First-principles data

[r2SCAN+rVV10] bare tungsten(110), reaction ZrCl4 → ZrCl3* + Cl* at a full inhibitor layer of (dimethylamino)trimethylsilane (bound by SiMe3(NMe2) → SiC5H14N* + ½ H2; 2.0 per nm²), A = 1.48 nm² per cell (remark: an unconfirmed saddle; the inhibitors move aside, over an unknown barrier): interatomic distance between the reacting zirconium and chlorine atoms at the transition state = 3.30 Å, interatomic distance between the reacting zirconium and tungsten atoms at the transition state = 3.69 Å, interatomic distance between the reacting chlorine and tungsten atoms at the transition state = 2.57 Å